{"compound": "Si(110), with one H on each top Si atom versus amorphous SiO2 with 4.1 OH per nm²", "system": "initial uptake of PH3 with no inhibitor, precursor pressure at the surface 10 Pa", "method": "transition-state theory on ωB97M-V//r²SCAN+rVV10 (no better than guessing on published processes)", "remark": "r2SCAN+rVV10 missed its lab check on sticking probabilities; first steps on ideal surfaces, not a film's selectivity; one patch of a glass that a learned potential made; the limits are for a further step that takes 1 s or no time; the slab has a lower form; this approach missed its lab check on selectivity", "lower limit of log10 of the uptake rate on H-terminated Si(110) over that on SiO2 (400 °C)": 1.3, "lower limit of log10 of the uptake rate on H-terminated Si(110) over that on SiO2 (500 °C)": -0.3, "lower limit of log10 of the uptake rate on H-terminated Si(110) over that on SiO2 (600 °C)": -1.0, "upper limit of log10 of the uptake rate on H-terminated Si(110) over that on SiO2 (400 °C)": 4.3, "upper limit of log10 of the uptake rate on H-terminated Si(110) over that on SiO2 (500 °C)": 5.6, "upper limit of log10 of the uptake rate on H-terminated Si(110) over that on SiO2 (600 °C)": 5.4}